Task: estimate the revPBE+D3 result for NaGe3P3 [Pmc21].
Answer: formation energy per atom -0.2 eV/atom

Task: estimate the BEEF-vdW, with its ensemble's spread result for YFe3 [R-3m].
Answer: formation energy per atom -0.1 eV/atom

Task: estimate the vdW-DF2 result for EuIr2Si2 [I4/mmm].
Answer: formation energy per atom -0.8 eV/atom

Q: What does GGA-PBEsol give for AlB2-type ErSi2?
A: The formation energy per atom is -0.6 eV/atom.